We ran HSE06 on Mg2AlTaO6 (Fm-3m) and found that its computed smallest direct gap is 3.135 eV.
When tetragonal Ga3NAs2 (I-4m2) ((001) biaxial strain, ε = +0.5%) is calculated with r2SCAN, the volume is 18.5 A^3/atom.